DFT results

Q: What does PBEsol give for Ge3 Pd4 Pt2 (Amm2, No. 38) (remark: doubtful: the cell and its end members may not have kept one structure)?
A: The mixing enthalpy with respect to P-62m Pt<sub>2</sub>Ge and P-62m Pd<sub>2</sub>Ge is -29.43 meV atom⁻¹.